Calculated properties

formula & case & functional & remark & quadrupole coupling C_Q of ⁶⁷Zn [MHz] & field-gradient asymmetry η \\
\hline
amorphous InGaZnO4 of low density (5.53 g/cm³) & Zn atom (bonded to 4 O at 1.96 to 2.06 Å), defect-free, quenched sample 4 & r2SCAN meta-GGA & such values missed their lab check; a learned potential made the glass & 29.3 & 0.46 \\